Formula & System & Theory & Remark & Bond-averaged ICOHP before surface treatment for the retained back bonds to zinc of a raised surface oxygen atom binding 2 added H [eV] & Mean ICOHP of unbroken O–Zn backbonds after surface modification (lifted surface O bound to 2 added H) [eV] \\
\hline
HCl-adsorbed a-InGaZnO4 (12.0 HCl/nm², initially bare surface) & 1.16 nm² cell & r²SCAN+rVV10 & a rebuilt layer, which a real surface needn't reach; from a provisional projection; one patch of a glass that a learned potential made & -3.00 & -1.63 \\